First-principles data

crystal  space group  case  theory  result
In4IBr3  Pmm2  -  HSEsol  formation energy -0.63 eV/atom
Li3Fe2O5  C2/m  element: Fe  PBEsol+U+V  average linear-response Hubbard U 6.47 eV; metal–ligand Hubbard ⟨V⟩ (LR) 1.11 eV; PBEsol+U+V d-orbital weight at the VBM 13 %